DFT results

Compound, Symmetry, System, Method, Result
TiNbAl6, P4/mmm, "Sn substituting for Al (next to 8 Al and 4 Nb), 1 in 24", TPSS, density of states within about 0.4 eV of the Fermi energy 0.298 states/eV per atom
ScGa2AlN4, "P3m1, trigonal", "Hf substitutional on Sc (Hf_Sc), 1/4 substitution", DFT (PBEsol), calculated largest energy gap near the Fermi level 2.206 eV; calculated electronic gap between occupied and empty levels 0.000 eV
CaHgGeSe3, "P-6, hexagonal", "Al substitutional on Ge (Al_Ge), 1/6 substitution", DFT (r2SCAN), length of lattice vector a 7.064 Å; unit-cell parameter c 4.288 Å; average nearest-neighbor distance at the 3-coordinate dopant site 2.288 Å; per-atom volume change ΔV/V0 -1.979 %
Cd2AlNbS6, "R3, rhombohedral", "neutral interstitial Cd (Cd_i), 30-atom simulation cell", DFT (PBE), calculated largest energy gap near the Fermi level 0.991 eV; calculated electronic gap between occupied and empty levels 0.000 eV